First-principles data

Crystal; Space group; Theory; Remark; Net moment [μB/atom]
Be15RuO16; Cm, no. 8; DFT-r2SCAN; -; 0.00
Li2CdSn; Fm-3m, no. 225; r2SCAN+rVV10; -; 0.00
TmAgTe2; P-421m; r2SCAN+rVV10; 4f moments left out; 0.00
ThPd5Au2; I4/mmm, no. 139; DFT-r2SCAN; -; 0.00
NaCoPO4; Pnma; r2SCAN+rVV10; -; 0.00
Zr4CN3; R-3m, no. 166; OFR2; -; 0.00
CsMn4Cl9; I41/a, no. 88; r2SCAN+U+rVV10; -; 0.00
Fe5Ni; Cmmm; DFT-r2SCAN; -; 2.44
Ca4ZrTi3Ge4O20; P-1, no. 2; DFT-r2SCAN; -; 0.00
WMn2B4; Immm, no. 71; DFT-r2SCAN; -; 0.60
NpNi4Pt; F-43m; DFT-r2SCAN; the magnetic order is undecided; 0.23
SrFe2AsP; I4mm, no. 107; DFT-r2SCAN; -; 0.00
Ba2TmCl7; P21/c, no. 14; r2SCAN+rVV10; 4f moments left out; 0.00
MgZr3; Pm-3m, no. 221; DFT-r2SCAN; -; 0.00
Ag7Ga; P4/mmm, no. 123; DFT-r2SCAN; -; 0.00
MoO3; P-62m, no. 189; r2SCAN+U; -; 0.00